DFT results

crystal	space group	case	functional	remark	result
cubic C	Fd-3m	Co_C at the 90° Shockley partial, Burgers vector 1/6⟨112⟩, line along ⟨110⟩, glide plane (111), core structure: glide set, with the double-period reconstruction, one defect per 10.1 Å of line	HSE06 on r²SCAN geometries	the same calculation in r2SCAN missed its lab check in Si	Eb to the dislocation (Eb > 0 attractive), EF − E_VBM = 0.01 eV 1.98 eV; Eb to the dislocation (Eb > 0 attractive), EF − E_VBM = 4.81 eV 5.02 eV
Cu substituting for Co at the coincidence interface of Si-terminated CoSi2(111) with N-terminated wurtzite AlN(000-1)	-	solute coverage 1 atom per 1.10 nm², 9:13 coincidence cell, 13.9° rotation, AlN strained 0.7% and 0.7%	r²SCAN	this method missed its lab check; an idealized interface, with no sites tried inside the AlN; the conductor would break within itself first	Rice-Wang change in work of separation per solute atom, solute on the CoSi2 fracture surface (negative if embrittling) 0.05 eV; W_sep(segregated) − W_sep(clean) per unit area, solute on the CoSi2 fracture surface 0.01 J/m2